## Ga2In4P3As3 [Pm], Zn replacing Ga (Zn_Ga) (next to 1 As and 3 P), substituted fraction x = 1/4
optB88-vdW results
remark: doubtful: it includes the strain energy of another functional's geometry
energy of substitution: 0.5 eV